SCAN run on cubic magnesium zinc scandium selenide (MgZnSc4Se8) in F-43m, cubic (remark: doubtful: it includes the strain energy of another functional's geometry) finished: energy relative to the composition-weighted average of MgSc2Se4 and ZnSc2Se4 in their I41/amd forms = 1.981 meV/atom